DFT results

Within r2SCAN+rVV10, a single Co adatom on TiN(111) with 1 ML of O occupying the sites of the next N layer (remark: an idealized termination) is found to have a d_min(adatom–O) at the saddle point of the lowest-energy hopping path of 1.91 Å, a height above the topmost atom of the clean surface at the saddle point of the lowest-barrier hop of 1.24 Å, a Bader charge at the saddle point for the most favorable hop of 0.92 e and an adatom local spin magnetic moment, magnitude, by Hirshfeld analysis at the saddle of the minimum-barrier hop of 2.02 Bohr magnetons.